Compound & Space group & Case & Method & Remark & Result & experiment \\
\hline
fcc cobalt metal(111) surface & - & 10.0-Å-thick slab & PBEsol & - & electron work function 5.18 eV & Co (fcc, Fm-3m): work function 5 eV \\
ZrGe₅N₈ & I4̄, no. 82 & - & r2SCAN & doubtful & harmonic mean of the directional hole effective masses 1.122 m₀ & - \\
FeCo₄ & I4/m, no. 87 & - & r2SCAN & - & computed band gap 0.00 eV & - \\
Ag₂MnAlS₄ & I4̄, no. 82 & V(Ag)⁰ defect (site 1 of 2), supercell of 32 atoms & r2SCAN & - & mean radial displacement of the defect's first coordination shell (positive outward) -0.057 angstrom; largest displacement magnitude among host-lattice atoms 0.077 angstrom & - \\
Mg₅Rh₄Ga₂(001) surface & P1̄, no. 2 & 22.4-Å-thick slab & LDA & - & electron work function 4.24 eV & - \\
CdHgTe2 & I-42d & - & PBEsol & - & volume 34.3 Å³/atom & - \\
SnAsSe3 & R3m & - & N12 & doubtful: it includes the strain energy of another functional's geometry & ΔEf -0.18 eV atom⁻¹ & - \\
MgZrZn₂(110) surface & P4/mmm, no. 123 & 10.9-Å-thick slab & LDA & - & electron work function 4.02 eV & - \\
K₂Ca₂SbBi & P4mm, no. 99 & Te(Bi) defect, substituted fraction x = 1/4 & optB88-vdW & doubtful: the moment doesn't fit the electron count, so bands are partly filled on this k-mesh & cell spin magnetic moment 0.667 μ_B; maximum atom-resolved spin moment 0.062 μ_B & - \\
Sc₂Pd₈Zn₂In₃Ga & Immm, no. 71 & - & MACE-MPA-0 (machine-learned potential) & doubtful: it relaxed to a cell whose proportions differ from the given one's by over 8% & volume 16.7 Å³/atom & - \\
ZnHg₃Te₄ & Pmn2₁, no. 31 & - & PET-MAD-S 1.6 (machine-learned potential) & - & Debye temperature from elastic constants 151.8 K & - \\
PtTe2 & P63mc & sheet, 1 layer & LDA & - & electron affinity 4.31 eV & - \\
Hf₄Co₂Ni₂Si₅Ge₃ & Cm, no. 8 & - & SevenNet-l3i5 (machine-learned potential) & - & volume 15.1 Å³/atom & - \\
WMn₂Pt₉ & P4/mmm, no. 123 & V(Mn)⁰ defect, supercell of 24 atoms & r2SCAN & - & density of states within about 0.4 eV of the Fermi energy 0.757 states/eV per atom; spin polarisation in the vicinity of the Fermi level 15.86 %; cell spin magnetic moment 14.75 μ_B; maximum atom-resolved spin moment 4.159 μ_B & - \\
V₂CrMn & Fm3̄m, no. 225 & Nᵢ⁰ defect, 32-atom simulation cell, with respect to the elemental phases & MS-PBEl & doubtful: it includes the strain energy of another functional's geometry & defect formation enthalpy ΔHf -0.39 eV & - \\
RbZn₂BO₃Br₂ & R32, no. 155 & S(Br) defect, substituted fraction x = 1/8 & PBEsol & - & energy of substitution 2.82 eV & - \\